When an isolated slab with 6 metal-atom layers built from bulk P21/c HfO2 in the (001) orientation (2×1 cell, bare, doped with 1 La for Hf and 1 interstitial H per 53 Å² cell, dopants in the second cation layer) is calculated with r2SCAN+rVV10 (remark: not checked against measurements; includes a lasting rearrangement of the host; includes a move of the H to the surface), the mean La ECoN is 5.0, the average bond length around lanthanum is 2.337 angstrom, the average atoms-in-molecules (AIM) charge on lanthanum is 2.15 e, the minimum La–H distance is 2.81 angstrom and the bond-vector change averaged over bonds far from the dopants is 0.04 angstrom.